HSE06 predicts that Pt on Si's site next to interstitial C in diamond cubic Si (Fd-3m) (charge +1, spin 1/2, about Cs symmetry, nucleus: Si with 1 C at 1.84 Å, 3 Si at 2.33 to 2.44 Å and 1 Pt at 2.68 Å, 1.84 Å from the atom with the most spin) (remark: the isotropic part lacks core polarization) has an eigenvalue of A(²⁹Si) closest to zero of 29.2 MHz, a middle principal silicon-29 HFC value by magnitude of 30.1 MHz and a ²⁹Si principal hyperfine coupling constant of largest magnitude of 31.6 MHz.